cubic Pt3O4 in Pm-3n, (111)-oriented surface, d_slab = 4.8 Å / SOGGA / density of states within about 0.2 eV of the Fermi level: 1.265 states/eV per atom
K2CuCoH6, (11-20)-oriented slab, thickness ≈ 11 Å, indices referred to the ordered cell / LDA / ionization potential: 3.2 eV
tetragonal CrPdPt2 in P4/mmm / PBEsol / energy of mixing from CrPt3 and CrPd3 in the Pm-3m structure: -13.45 meV/atom
triclinic YCuMo2O8 in P-1 / r2SCAN / mean electron effective mass: 1.43 electron masses
Ba2RhBiN in P4/mmm, O substituting for N, 1 in 6 / MACE-MPA-0 (machine-learned potential) / substitution energy: -2.9 eV
monoclinic ordered Cd0.2Zn0.8Te in Cm, (010)-oriented surface, d_slab = 8.7 Å / sX-LDA / electron affinity: 3.6 eV
trigonal Hf3Co2Ga4 in P3 / r2SCAN+SOC / density of states within about 0.4 eV of the Fermi level: 0.472 states/eV per atom
hexagonal MoPt3Pd3 in P6_3/m, (0001)-oriented surface, d_slab = 4.5 Å / PET-OMAD-S (machine-learned potential) / surface energy: 1.8 J/m²
tetragonal AgInSe2, (110)-oriented surface, d_slab = 4.3 Å / SCAN / electron affinity: 3.9 eV
hexagonal Sr5CaSe6 in P-62m / r2SCAN0 / calculated band gap: 3.6 eV
tetragonal Sc4NiCu3 in P4/mmm, neutral Ni_Cu center (site 2 of 2), simulation box of 32 atoms / r2SCAN+rVV10 / density of states within about 0.4 eV of the Fermi level: 0.693 states/eV per atom
tetragonal LaNi4Zn2 in I4/mmm / vdW-DF2 / density of states within about 0.2 eV of the Fermi level: 0.646 states/eV per atom